[rMS-RPBEl] F1 Ge1 H3 (P2₁/c) (remark: doubtful: it includes the strain energy of another functional's geometry): energy of formation = -0.48 eV per atom
[BEEF-vdW] Hg1 Pb2 S5 Sn2 (R3m) (remark: doubtful: it includes the strain energy of another functional's geometry): energy of formation = -0.40 eV per atom
[r²SCAN] Al3 Co2 Ni3 (Pm): energy of formation = -0.36 eV per atom
[SCAN] Cd6 S1 Se1 Te4 (P3m1): energy of formation = -0.54 eV per atom
[MS0] SnGe2Pb2 (Imm2) (remark: doubtful: it includes the strain energy of another functional's geometry): energy of formation = 0.18 eV per atom
[GGA-PBEsol] Al2 C2 Cr3 Zr1 (P3m1): energy of formation = -0.26 eV per atom
[HSE] Sc1 Se3 Y1 (P2₁/m): energy of formation = -2.01 eV per atom
[MS2] Fe4 Si1 Ti3 (Im3̄m) (remark: doubtful: it includes the strain energy of another functional's geometry): energy of formation = -0.56 eV per atom